Calculated properties

Ru(0001) (clean surface), reaction Ru(dmbd)(CO)3 → Ru(dmbd)(CO)3* (between the inhibitors; Ru(dmbd)(CO)3 = tricarbonyl(2,3-dimethylbutadiene)ruthenium) at a full inhibitor layer of acetylacetone (enol) (bound by Hacac → C5H7O2* + ½ H2; 2.5 per nm²), less one molecule per cell,, simulation cell cross-section 1.57 nm² by optB88-vdW//r²SCAN+rVV10 (remark: not checked against measurements; other bonds change too) => reaction energy to the adsorbed products, relative to the separated reactants -2.63 eV
reaction RhO(cod)* → Rh(cod)* + O* on Rh(211), cod: 1,5-cyclooctadiene by r²SCAN+rVV10//rev-vdW-DF2 (remark: this method puts whole depositions too far uphill; the slab's lower magnetic state isn't used) => ΔE_r (each adsorbed species calculated separately) -0.39 eV
scission of surface-bound CHCCH into surface-bound CHC and CH on Mo(321) by r²SCAN+rVV10//rev-vdW-DF2 (remark: not checked against measurements) => ΔE_r (each adsorbed species calculated separately) -0.55 eV
dissociation of adsorbed TiH(NH2)Cl into adsorbed TiH(NH2) and Cl on the N/Ti-terminated TiN(100) surface by rev-vdW-DF2 (remark: this method puts whole depositions too far uphill) => ΔE_r (each adsorbed species calculated separately) 1.11 eV
a-Al2O3 (7.2 OH/nm²), reaction O-H* + benzaldehyde → O-(benzaldehyde·H)*, simulation cell cross-section 1.11 nm² by ωB97M-V//r²SCAN+rVV10 (remark: not checked against measurements; one patch of a glass that a learned potential made; other bonds change too; the path is probably at a poor site; the slab has a lower form) => energy of the adsorbed products relative to the separated reactants, with surface annealing -1.03 eV
a-Y2O3, reaction Y-O + H2O → Y-OH + H-O of one molecule with one Y-O bond, lowest value found among bonds of this type by r²SCAN on r²SCAN+rVV10 geometries (remark: the same calculation in r2SCAN+rVV10 missed its lab check on reaction energies; a learned potential made the glass; the search is unsure in glasses with a metal; the attacked bond doesn't fully break) => energy of the product minus that of the free molecule plus the empty glass -1.33 eV
methylated a-SiO2 slab modeling SiOCH, bearing 2.8 Si-CH3 groups and 1.4 OH groups per nm², reaction Ru(tmm)(CO)3 → Ru(tmm)(CO)2* + CO (Ru(tmm)(CO)3 = tricarbonyl(trimethylenemethane)ruthenium) at a full inhibitor layer of butanoic acid (bound by nPrCOOH + OH* → C4H7O2* + H2O; 0.7 per nm²), simulation cell cross-section 1.45 nm² by ωB97M-V//r²SCAN+rVV10 (remark: not checked against measurements; one patch of a glass that a learned potential made; the slab may have a lower form) => reaction energy to the adsorbed products, relative to the separated reactants 0.51 eV, reaction energy from the separated reactants to the separated products 0.71 eV
a-Ta2O5 with 4.7 OH/nm², reaction O-HfCl3* + H2O → O-HfCl2(OH)* + HCl (co-reactant's ligand exchange; following O-H* + HfCl4 → O-HfCl3* + HCl; the grafted Hf is bonded to two O and one OH of the surface), periodic surface cell, 1.27 nm² by r²SCAN+rVV10 (remark: not checked against measurements; one patch of a glass that a learned potential made; other bonds change too) => reaction energy from separated reactants to separated products 0.34 eV, energy of the adsorbed products relative to the separated reactants, before desorption -0.16 eV, desorption energy of the volatile product 0.50 eV
hydroxylated tetragonal SrTiO3(001), SrO-ended, with 3.3 OH that bridge two Sr and 3.3 lattice OH per nm², etch step HCl(g) → Cl (on 2 Sr) + H (on 1 OH) (HCl splitting its H-Cl bond, starting over Sr and O), 1.21 nm^2 surface supercell by rev-vdW-DF2//r²SCAN+rVV10 (remark: not checked against measurements; the surface is metastable, as it has a lower form) => reaction energy relative to the separated reactants -1.57 eV, ΔE_rxn for the same dissociation from isolated reactants to the lowest-energy product located (not necessarily the bonding shown in the equation) -1.92 eV
dissociation step *CNH → *NH + *C on the Si-terminated (111) facet of NiSi2 by r²SCAN+rVV10//rev-vdW-DF2 (remark: not checked against measurements) => ΔE_r (each adsorbed species calculated separately) 1.31 eV
reaction of adsorbed H2O with adsorbed Cl to form adsorbed HCl and adsorbed OH on the Si-terminated (111) facet of CoSi2 by optB88-vdW//rev-vdW-DF2 (remark: not checked against measurements) => ΔE_r (each adsorbed species calculated separately) 0.27 eV
fragmentation of surface-bound Mo(NH₂)(CO)₃ into surface-bound Mo(CO)₃ and NH₂ on the (001) face of beta-Mo₂N terminated by molybdenum and nitrogen by RPBE//rev-vdW-DF2 (remark: this method puts whole depositions too far uphill) => ΔE_r (each adsorbed species calculated separately) 0.47 eV